Simulation summary

Within LAK on r2SCAN geometries, an O atom (neighbours Ga at 1.86 Å (which has 4 O), Zn at 1.95 Å (4 O), In at 2.09 Å (3 O); 3.37 Å from the defect) at an O vacancy holding one H (charge 0; as H on metal; the missing O was bonded to 2 In and 1 Ga; nearest metals Ga at 1.6 Å, In at 2.3 Å, In at 3.2 Å, Ga at 3.3 Å and In at 3.6 Å) in reduced-density amorphous InGaZnO₄ (ρ = 4.75 g cm⁻³) (remark: a learned potential made the glass; this form is never the stable one in HSE06) is found to have a net s spin on the atom (in its PAW sphere) of 0.012 electrons and a net p spin on the atom (in its PAW sphere) of 0.066 electrons.